DFT results

compound, space group, system, method, result, experiment
niobium tin platinum telluride NbSnPtTe₆, "R3, No. 146", under biaxial strain of -2% in the (0001) plane, rVV10, computed E_g 0.00 eV, -
In8N3As4Sb, P3m1, -, MACE-MPA-0 (machine-learned potential), cell volume per atom 24.5 Å³ per atom, -
Nb2Ni2Zn3, C2/m, -1% uniaxial strain along [010], DFT (PBEsol), cell volume per atom 13.8 Å³ per atom, -
rutile (TiO₂), -, -, MS1, E_f -3.23 eV/atom, "formation enthalpy = -3.261 eV/atom (rutile, 298 K)"
In₅GaAs₃Sb₃, "Pmm2, No. 25", under uniaxial strain of +3.6% in the [100] direction, r2SCAN meta-GGA, E_strained − E_unstrained 7.932 meV/atom; uniaxial stress σ (positive in tension) 2.250 GPa, -
Ga₃In₃AsN₅, "Pm, No. 6", -, HSE06 hybrid DFT, cell volume per atom 15.5 Å³ per atom, -
HfAg intermetallic, "P4/nmm, No. 129", -, r2SCAN meta-GGA, C13 108.0 GPa; C33 159.9 GPa; C44 79.37 GPa; Poisson's ratio (Voigt–Reuss–Hill average) 0.309; longitudinal wave velocity of the polycrystalline aggregate 4.058 km s⁻¹; polycrystalline transverse sound velocity 2.134 km s⁻¹, -
sodium gallium telluride NaGaTe₂, "P4̄m2, No. 115", lattice fixed to that of AgGaTe₂, HSE06 hybrid DFT, computed smallest direct gap 1.330 eV; median ħω of optical transitions 5.621 eV, -
Mn₅Fe₂Ni₃ intermetallic, "P4/mmm, No. 123", -, MEAM (force field), frequency of the lowest Γ-point optical mode (negative values denote imaginary frequencies) 81.60 cm⁻¹, -
Ru₄PtRh₃Co₆ intermetallic, "Pm, No. 6", -, DFT (PBEsol), ρ 11.96 g/cc; mean nearest-neighbour distance 2.532 Å; length of lattice vector a 4.548 Å; lattice parameter b 2.627 Å; unit-cell edge length c 14.74 Å; lattice angle β of the conventional cell 95.88 °, -
C₄H₆N₂O₄, "P1̄, No. 2", at 3 GPa, HSE06+D3(BJ), computed smallest direct gap 4.686 eV; hole effective mass (harmonic mean over directions) 4.073 m0, -
pyrite-type SnO2, Pa-3, -, SOGGA11, E_f -1.23 eV/atom, "SnO2 (tetragonal, P42/mnm): formation enthalpy = -580.7 kJ/mol (298 K)"